{"compound": "SnSe2 bilayer with antiparallel layers shifting laterally from AbC AcB to AbC BaC stacking order", "system": "in-plane lattice strained -4% along both axes, site letters run upward, cations lowercase and anions uppercase", "method": "optB86b-vdW", "remark": "not checked against measurements; sensitive to the choice of valence shells", "FK-model line energy of a shear stacking boundary [eV/nm]": 0.750, "formation energy of a tensile domain wall within the FK model [eV/nm]": 1.275, "tensile domain wall width (Frenkel-Kontorova model) [nm]": 6.25}
{"compound": "HfS2 bilayer with antiparallel layers shifting laterally from AbC AcB to AbC BaC stacking order", "system": "in-plane lattice strained -4% along both axes, site letters run upward, cations lowercase and anions uppercase", "method": "r2SCAN+rVV10", "remark": "not checked against measurements", "FK-model line energy of a shear stacking boundary [eV/nm]": 0.711, "formation energy of a tensile domain wall within the FK model [eV/nm]": 1.153, "tensile domain wall width (Frenkel-Kontorova model) [nm]": 8.28}
{"compound": "bilayer of α-In2Se3-type In2S3 (fourfold side down) on α-In2Se3-type In2S3 (fourfold side up) sliding from AcBbA BcCaB to AcBbA CaAbC stacking", "system": "anion positions in capital letters, lowest atomic plane first", "method": "r2SCAN+rVV10", "remark": "not checked against measurements; a layer's own planes slip at some shifts, so it may keep its form only by symmetry", "FK-model line energy of a shear stacking boundary [eV/nm]": 0.736, "formation energy of a tensile domain wall within the FK model [eV/nm]": 1.317, "tensile domain wall width (Frenkel-Kontorova model) [nm]": 6.59}
{"compound": "0°-aligned BN bilayer undergoing interlayer slip from Ab-Bc to Ab-Ca stacking", "system": "compressive normal stress of 2 GPa across the layers, letters run bottom to top, capital letters denote anions", "method": "optB86b-vdW", "remark": "not checked against measurements; sensitive to the choice of valence shells", "FK-model line energy of a shear stacking boundary [eV/nm]": 0.902, "formation energy of a tensile domain wall within the FK model [eV/nm]": 1.445, "tensile domain wall width (Frenkel-Kontorova model) [nm]": 8.65}
{"compound": "pair of identically oriented H-MoTe2 monolayers gliding over each other from AbA BcB to AbA CaC stacking", "system": "anion positions in capital letters, lowest atomic plane first", "method": "r2SCAN+rVV10", "remark": "not checked against measurements", "FK-model line energy of a shear stacking boundary [eV/nm]": 0.832, "formation energy of a tensile domain wall within the FK model [eV/nm]": 1.339, "tensile domain wall width (Frenkel-Kontorova model) [nm]": 5.90}
{"compound": "an antiparallel bilayer of PtSe2 sliding from AbC AcB to AbC BaC stacking", "system": "sites lettered from the bottom, anions in capitals", "method": "DFT (LDA)", "remark": "not checked against measurements", "FK-model line energy of a shear stacking boundary [eV/nm]": 1.038, "formation energy of a tensile domain wall within the FK model [eV/nm]": 1.726, "tensile domain wall width (Frenkel-Kontorova model) [nm]": 4.11}
{"compound": "parallel WS2 bilayer whose stacking order changes from AbA BcB to AbA CaC as one layer slides over the other", "system": "compressive normal stress of 0.5 GPa across the layers, letters run bottom to top, capital letters denote anions", "method": "DFT (LDA)", "remark": "not checked against measurements", "FK-model line energy of a shear stacking boundary [eV/nm]": 1.213, "formation energy of a tensile domain wall within the FK model [eV/nm]": 1.921, "tensile domain wall width (Frenkel-Kontorova model) [nm]": 5.67}
{"compound": "parallel-stacked bilayer InSe switched from AbbA BccB to AbbA CaaC by interlayer sliding", "system": "in-plane lattice strained -1% along both axes, site letters run upward, cations lowercase and anions uppercase", "method": "rev-vdW-DF2", "remark": "not checked against measurements; sensitive to the choice of valence shells", "FK-model line energy of a shear stacking boundary [eV/nm]": 0.625, "formation energy of a tensile domain wall within the FK model [eV/nm]": 1.048, "tensile domain wall width (Frenkel-Kontorova model) [nm]": 5.85}
{"compound": "ZrSe2 bilayer with antiparallel layers shifting laterally from AbC AcB to AbC BaC stacking order", "system": "in-plane lattice strained +4% along both axes, site letters run upward, cations lowercase and anions uppercase", "method": "DFT (LDA)", "remark": "not checked against measurements", "FK-model line energy of a shear stacking boundary [eV/nm]": 0.585, "formation energy of a tensile domain wall within the FK model [eV/nm]": 0.874, "tensile domain wall width (Frenkel-Kontorova model) [nm]": 6.48}
{"compound": "parallel MoS2 bilayer whose stacking order changes from AbA BcB to AbA CaC as one layer slides over the other", "system": "in-plane lattice strained +4% along both axes, site letters run upward, cations lowercase and anions uppercase", "method": "optB86b-vdW", "remark": "not checked against measurements; sensitive to the choice of valence shells", "FK-model line energy of a shear stacking boundary [eV/nm]": 0.872, "formation energy of a tensile domain wall within the FK model [eV/nm]": 1.419, "tensile domain wall width (Frenkel-Kontorova model) [nm]": 5.50}
{"compound": "parallel MoSe2 bilayer whose stacking order changes from AbA BcB to AbA CaC as one layer slides over the other", "system": "anion positions in capital letters, lowest atomic plane first", "method": "DFT (LDA)", "remark": "not checked against measurements", "FK-model line energy of a shear stacking boundary [eV/nm]": 1.048, "formation energy of a tensile domain wall within the FK model [eV/nm]": 1.667, "tensile domain wall width (Frenkel-Kontorova model) [nm]": 5.51}
{"compound": "SnS2 bilayer with antiparallel layers shifting laterally from AbC AcB to AbC BaC stacking order", "system": "in-plane lattice strained -2% along both axes, site letters run upward, cations lowercase and anions uppercase", "method": "optB86b-vdW", "remark": "not checked against measurements; sensitive to the choice of valence shells", "FK-model line energy of a shear stacking boundary [eV/nm]": 0.745, "formation energy of a tensile domain wall within the FK model [eV/nm]": 1.224, "tensile domain wall width (Frenkel-Kontorova model) [nm]": 6.28}